Simulation summary

Formula  Symmetry  Case  Method  Remark  Result
monoclinic RuZnO4  P2/c, monoclinic  (001) facet, 10.0 Å film  r2SCAN  -  calculated bandgap 0.00 eV
orthorhombic antimony selenide  -  Hg_{Sb} (3-fold site), 1 in 16  r2SCAN+D3(BJ)  -  unit-cell parameter a 12.21 Å; lattice constant b 4.003 Å; unit-cell edge length c 11.28 Å; ⟨d⟩ from the doped site to its 3 NNs 2.694 Å; relative variation of the volume per atom -0.172 %
monoclinic barium titanate (BaTiO3)  C2/m, monoclinic  (100) facet, 12.9 Å film  optPBE-vdW  doubtful: it includes the strain energy of another functional's geometry  surface energy per unit area 0.43 J/m^2
orthorhombic VCu2  Cmcm, orthorhombic  -  PET-OMat-S (machine-learned potential)  -  E_form 0.16 eV per atom
AlB2-type yttrium diboride  -  Ti_{Y}, 1 in 8  rev-vdW-DF2  -  DOS within ~0.4 eV of EF 0.337 states/eV per atom
trigonal Zr2TiRe8Al  P3m1, trigonal  -  MACE-MPA-0 (machine-learned potential)  -  Debye temperature from elastic wave velocities 302.3 K
monoclinic Cs2Tl3Cl5  C2/m, monoclinic  (100) facet, 20.0 Å film  HSE06  -  E_vac − E_CBM 1.95 eV
lautite (CuAsS)  Pnma  Pb substituting for As, 1 in 16  BLYP  -  DOS within ~0.4 eV of EF 0.150 states/eV per atom
hexagonal CrIr5  P-62m, hexagonal  (10-10) facet, 12.2 Å film  HSE06  doubtful: it includes the strain energy of another functional's geometry  surface energy per unit area 3.64 J/m^2
monoclinic AsPN2F4  Cm, monoclinic  -  r2SCAN+D3(BJ)  -  V/N 14.1 Å³ per atom
Hf3V2Se9Te  P3m1  Ga substituting for V (next to 6 Se), 1 in 6  r2SCAN  -  DOS within ~0.4 eV of EF 0.256 states/eV per atom; spin polarization around the Fermi energy 65.49 %; M_tot per cell 4.492 Bohr magnetons; maximum spin magnetic moment on a single atom 1.513 Bohr magnetons
AgZn4  I4/m  -  r2SCAN  -  V/N 14.7 Å³ per atom
monoclinic ZrTa5Ru8Ga2  P2/m, monoclinic  -  HSE06  doubtful: it includes the strain energy of another functional's geometry  E_form -0.67 eV per atom
ferropseudobrookite (iron dititanate)  -  (001) facet, 20.0 Å film  r2SCAN  -  net spin moment 0.50 μB per atom
β-magnesium pyrophosphate  C2/m, monoclinic  -  HSE06  -  calculated bandgap 7.36 eV
orthorhombic strontium tellurate (SrTeO4)  Pbcn, orthorhombic  (100) facet, 8.4 Å film  HSE06  -  surface energy per unit area 0.92 J/m^2
NbPdSi  Pnma  (110) surface, 8.1 Å film  r2SCAN+rVV10  -  DOS within ~0.2 eV of EF 0.625 states/eV per atom
monoclinic CoC4N2H8O4  C2/m, monoclinic  2D slab, 2 layers  r2SCAN+D3(BJ)  -  E_vac − E_CBM 3.54 eV
monoclinic Mg3SeTe2  Cc, monoclinic  (010) facet, 6.7 Å film  WC  -  ionization energy 5.45 eV
4H-tin disulfide  -  Rh_{Sn}, 1 in 8  HSE06  doubtful: it includes the strain energy of another functional's geometry  energy of substitution 0.48 eV
orthorhombic Sc2PdCuAl4  Amm2, orthorhombic  -  MACE-MPA-0 (machine-learned potential)  -  V/N 17.0 Å³ per atom
orthorhombic GdSeO3Cl  Pnma, orthorhombic  P_{O} (2-fold site), 1 in 12  r2SCANh  -  calculated widest band gap in the vicinity of the Fermi level 1.648 eV; calculated HOMO-LUMO gap 1.570 eV; M_tot per cell 29 Bohr magnetons; maximum spin magnetic moment on a single atom 6.948 Bohr magnetons
CaMgIn  Pnma  (001) surface, 8.7 Å film  r2SCAN+SOC  doubtful: it includes the strain energy of another functional's geometry  surface energy per unit area 0.83 J/m^2
monoclinic ordered HfSe1.5Te0.5  Cm, monoclinic  V_{Se}⁰ (site 2 of 6), 36-atom cell  HSE06+D3(BJ)  -  calculated widest band gap in the vicinity of the Fermi level 0.686 eV; calculated HOMO-LUMO gap 0.000 eV
Pd4Au3Al  I4/mmm  neutral Au vacancy (next to 4 Au and 8 Pd), 32-atom cell  r2SCAN+SOC  -  DOS within ~0.4 eV of EF 0.364 states/eV per atom
RbIO2F2  Pca21  (100) surface, 4.2 Å film  HSE06  -  calculated bandgap 5.86 eV
Al3As2Sb  Pmn21  Sn substituting for Al (next to 4 As), 1 in 12  optB88-vdW  -  calculated widest band gap in the vicinity of the Fermi level 0.302 eV; calculated HOMO-LUMO gap 0.000 eV
triclinic WVS2Se2  P1, triclinic  Bi_{S} (site 4 of 4), 1 in 8  rev-vdW-DF2  doubtful: it includes the strain energy of another functional's geometry  energy of substitution 2.34 eV
tetragonal Cs4TeHI  I4mm, tetragonal  (100) facet, 14.1 Å film  HSE06  -  calculated bandgap 1.63 eV
MgPtGa3  I4mm  (100) surface, 5.7 Å film  r2SCAN  doubtful  workfunction 4.00 eV
In5Al2PAs6  I-4m2  neutral In interstitial, 28-atom cell, from the pure elements  r2SCAN  -  energy of formation 3.04 eV
triclinic NiPd2Sn4  P1, triclinic  -  MACE-MPA-0 (machine-learned potential)  -  V/N 20.3 Å³ per atom